## rhombohedral Bi2Te3 (R-3m), Ti on Bi's site
G₀W₀@r²SCAN + r²SCAN+rVV10 relaxation energies results
remark: spin-orbit coupling matters here, and is left out; less sure for a partly filled d or f shell; not converged with the cell's size; not checked against measurements
transition level above valence band (+1/0): 0.69 eV

## hafnium zirconate (Pc, monoclinic), carbon–yttrium complex (CO–YZr), an ordered alloy, in its lowest form at each charge
DFT-r2SCAN results
remark: its two charges lie on unlike sites or axes; not checked against measurements
transition level above valence band (+1/-1): 2.48 eV
pressure coefficient of the transition level's height above the valence band (+1/-1): 1 meV/GPa
pressure coefficient of the transition level's depth below the conduction band (+1/-1): 12 meV/GPa

## α-aluminium oxide, calcium–vacancy complex (CaAl–VO), in its lowest form at each charge
DFT-HSE06 results
remark: not checked against measurements
transition level above valence band (0/-1): 4.95 eV
pressure coefficient of the transition level's height above the valence band (0/-1): 5 meV/GPa
pressure coefficient of the transition level's depth below the conduction band (0/-1): 47 meV/GPa

## Mg3CdTe4 (P-43m), Ir on Mg's site, an ordered alloy
DFT-HSE06 results
remark: spin-orbit coupling matters here, and is left out; less sure for a partly filled d or f shell; the host's gap may be too narrow
transition level above valence band (+1/0): 0.72 eV
transition level below conduction band (+1/0): 2.03 eV
transition level above valence band (0/-1): 2.02 eV
transition level below conduction band (0/-1): 0.73 eV

## Al4Sb3As (P-43m, cubic), selenium dopant on an arsenic site (SeAs), an ordered alloy
HSE06 + a hydrogenic model with r²SCAN's band mass results
remark: spin-orbit coupling matters here, and is left out; this method missed its lab check
transition level above valence band (+1/0): 1.40 eV
transition level below conduction band (+1/0): 0.02 eV

## α-quartz germanium oxide (P3121, trigonal), yttrium dopant on a germanium site (YGe), net spin 1 μB at charge +2 and 2 μB at charge +1
HISS results
remark: it has rearranged away from the named sites; the same atoms are lower as another defect; the spin is unsure; may be a broken-symmetry spin state; this method missed its lab check
transition level above valence band (+2/+1): 1.22 eV
transition level below conduction band (+2/+1): 5.70 eV

## cubic gallium monophosphide, antimony dopant on a gallium site (SbGa), net spin 1 μB at charge +1 and 0 μB at charge 0
DFT-r2SCAN results
remark: this method missed its lab check
transition level above valence band (+1/0): 1.11 eV
transition level below conduction band (+1/0): 0.74 eV

## magnesium aluminium oxide spinel, potassium dopant on a magnesium site (KMg)
DFT-HSE06 results
remark: the host's gap may be too narrow; not checked against measurements
transition level above valence band (0/-1): 1.45 eV
transition level below conduction band (0/-1): 5.73 eV